Calculated properties

crystal  system  theory  remark  result
clean W(110)  band of the rock of CH3 bonded to Si and W (the lower in wavenumber of 2 such; 3 modes per cell) at the reacting site after the step SiMe3(NMe2) → SiMe3* + NMe2*, computational cell 1.1 nm² in area  r2SCAN+rVV10  such values missed their lab check in r2SCAN+rVV10; the product may have lower forms  mean harmonic wavenumber weighted by IR intensity 750 1/cm; harmonic frequency with H replaced by D 581 1/cm
formation of SiI* and Cl* from adsorbed SiClI on (010)-oriented ScSi with Sc/Si surface termination (Miller indices for c < a < b)  -  harmonic transition-state theory on r2SCAN+rVV10//rev-vdW-DF2  the same calculation in rev-vdW-DF2 missed its lab check on barriers; the saddle is mainly another motion than the bond's breaking  decadic logarithm of the forward rate coefficient in s⁻¹ at 200 °C 12.0; decadic logarithm of the forward rate coefficient in s⁻¹ at 300 °C 12.0; decadic logarithm of the forward rate coefficient in s⁻¹ at 400 °C 12.0; log10 of the reverse rate constant in s⁻¹ at 300 °C, per site at unit coverages -3.2